Simulation summary

[r²SCAN+SOC] ordered Ge₀.₅Si₂.₅C in Pmm2, uniaxial strain ∥ [100]: +3.6%: density of states within about 0.2 eV of the Fermi level = 0.041 states/eV per atom, energy relative to the unstrained cell = 13.02 meV/atom, uniaxial stress, positive in tension = 7.599 GPa